{"formula": "zinc-blende ZnTe", "case": "(110)-oriented surface, 8.6 Å film", "xc": "PET-OMAD-S (machine-learned potential)", "surface energy γ [J m⁻²]": 0.3, "lab value": "surface energy = 0.56 J/m² ((110) face, fracture energy, fracture experiments)"}
{"formula": "CrB-type CaSi", "case": "(001)-oriented surface, 7.7 Å film", "xc": "PET-OMat-S (machine-learned potential)", "surface energy γ [J m⁻²]": 0.8}
{"formula": "trigonal SnSi₃C₄", "sg": "P3m1, No. 156", "case": "(11-20)-oriented surface, 8.0 Å film", "xc": "PBEsol", "surface energy γ [J m⁻²]": 2.2}
{"formula": "trigonal Zn₃SeTe₂", "sg": "P3m1, No. 156", "case": "(11-20)-oriented surface, 6.4 Å film", "xc": "r2SCAN", "surface energy γ [J m⁻²]": 0.3}
{"formula": "TiTaAl6", "sg": "C2/m", "case": "(010) surface, 9.5 Å film", "xc": "MACE-MPA-0 (machine-learned potential)", "surface energy γ [J m⁻²]": 1.9}
{"formula": "MoAlB MAB phase", "sg": "Cmcm, No. 63", "case": "(001)-oriented surface, 6.2 Å film", "xc": "PET-OMAD-S (machine-learned potential)", "surface energy γ [J m⁻²]": 2.8}
{"formula": "PtPdSi2", "sg": "Pmc21", "case": "(010) surface, 18.0 Å film", "xc": "PBEsol", "surface energy γ [J m⁻²]": 2.2}
{"formula": "anhydrite (CaSO₄)", "case": "(001)-oriented surface, 7.0 Å film", "xc": "PBEsol", "surface energy γ [J m⁻²]": 0.4}